formula, symmetry, functional, arithmetic mean of the Voigt and Reuss shear moduli [GPa], Hill Young's modulus EH [GPa], Poisson's ratio νH in the Hill approximation, longitudinal acoustic velocity (polycrystalline average) [km/s], transverse acoustic velocity vT in polycrystalline form [km/s], elastic Debye temperature θD [K]
CoIr2Si4, C2/m, SevenNet-l3i5 (machine-learned potential), 61.87, 165.6, 0.338, 5.181, 2.562, 355.4